First-principles data

crystal  symmetry  functional  remark  result  expt.
CaFeTeO6  P312, no. 149  DFT-r2SCAN  -  maximum atomic magnetic moment μ_max 1.66 Bohr magnetons; μ_0M_s 0.21 T  -
ZrNbPt6  P4/mmm  DFT-r2SCAN  the magnetic order is undecided  maximum atomic magnetic moment μ_max 0.22 Bohr magnetons; μ_0M_s 0.03 T; modulus of the electron spin polarization P(EF) 18 %; energy of the lowest non-ferromagnetic order relative to the ferromagnetic state 1 meV per magnetic atom  -
Mn2AlCr3S8  R-3m, no. 166  DFT-r2SCAN  -  maximum atomic magnetic moment μ_max 4.13 Bohr magnetons; μ_0M_s 0.00 T; energy of the lowest non-ferromagnetic order relative to the ferromagnetic state -8 meV per magnetic atom  -
chromic fluoride (CrF3)  R-3c, no. 167  DFT-r2SCAN  -  maximum atomic magnetic moment μ_max 2.38 Bohr magnetons; μ_0M_s 0.00 T; energy of the lowest non-ferromagnetic order relative to the ferromagnetic state -13 meV per magnetic atom  ordered moment 3 μB (rhombohedral VF3 type, for Cr, neutron diffraction)